Task: estimate the r²SCAN+SOC result for the orthorhombic WZrSi2(010) surface (#26) (5.0 Å slab).
Answer: near-Fermi-level density of states (DOS, window half-width ≈ 0.2 eV) 0.412 states/eV per atom

Q: What does r2SCAN give for a (001)-cut slab of CaGe (~8 Å thick, outermost Ca replaced by Gd) (remark: doubtful)?
A: The near-Fermi-level density of states (DOS, window half-width ≈ 0.2 eV) is 0.363 states/eV per atom and the DOS spin polarization near EF is 56.87 %.